First-principles data

r2SCAN+rVV10 predicts that the etch step (*N)2(*NH)SiH + HF(g) → (*N)2(*NH)SiF + H2(g) (HF replacing H) on β-Si3N4(0001) with 6.0 Si-H and 6.0 NH per nm² (1.50 nm² cell) (remark: charges from the smooth valence density) has an atoms-in-molecules charge on the reacting silicon atom in the transition structure of 3.08 e and an atoms-in-molecules charge on the reacting fluorine atom in the transition structure of -0.78 e.